Computed values

We ran GGA-PBE on GaY₅N₆ in Cm, #8 and found that its ρ is 5.015 g cm⁻³, its ⟨d_NN⟩ is 2.200 Å, its lattice parameter a is 12.12 Å, its cell length b is 3.862 Å, its c-axis lattice parameter is 8.473 Å and its lattice angle β of the conventional cell is 92.21 degrees. We ran GGA-PBE on Mg₄CuBi₂Sb₃ in Pm, #6 and found that its ρ is 5.230 g cm⁻³, its ⟨d_NN⟩ is 2.793 Å, its lattice parameter a is 7.453 Å, its cell length b is 4.676 Å, its c-axis lattice parameter is 8.632 Å and its lattice angle β of the conventional cell is 94.89 degrees. We ran GGA-PBE on ScTaFe₄ in P6₃mc, #186 and found that its ρ is 9.110 g cm⁻³, its ⟨d_NN⟩ is 2.558 Å, its lattice parameter a is 4.884 Å, its c-axis lattice parameter is 7.930 Å and its Sc-site bond length averaged over the 16 nearest neighbours is 2.888 Å. When HfWSi in F4̄3m, #216 is calculated with GGA-PBEsol, the ρ is 11.32 g cm⁻³, the ⟨d_NN⟩ is 2.649 Å, the lattice parameter a is 6.118 Å and the W-site bond length averaged over the 8 nearest neighbours is 2.649 Å. When GaB₃N₂P₂ in Amm2, #38 is calculated with GGA-PBEsol, the ρ is 3.859 g cm⁻³, the ⟨d_NN⟩ is 1.769 Å, the lattice parameter a is 3.065 Å, the cell length b is 6.117 Å, the c-axis lattice parameter is 8.819 Å and the Ga-site bond length averaged over the 2 nearest neighbours is 1.889 Å. When BiInO₂Te in I4mm, #107 is calculated with GGA-PBE, the ρ is 8.128 g cm⁻³, the ⟨d_NN⟩ is 2.483 Å, the lattice parameter a is 3.898 Å, the c-axis lattice parameter is 13.00 Å and the Te-site bond length averaged over the 21 nearest neighbours is 3.698 Å. We ran GGA-PBEsol on HfSn₃Se₈ in P1, #1 and found that its ρ is 6.613 g cm⁻³, its ⟨d_NN⟩ is 2.682 Å, its lattice parameter a is 6.643 Å, its cell length b is 6.688 Å, its c-axis lattice parameter is 6.791 Å and its Sn-site bond length averaged over the 7 nearest neighbours is 2.895 Å. When rock salt hafnium(III) nitride in Fm3̄m, #225 is calculated with GGA-PBE, the ρ is 13.71 g cm⁻³, the ⟨d_NN⟩ is 2.267 Å, the lattice parameter a is 4.535 Å and the Hf-site bond length averaged over the 6 nearest neighbours is 2.267 Å. Experiment gives it a density of 14 g/cm³ and a = 4.51 Å (cubic, combustion-synthesized powder).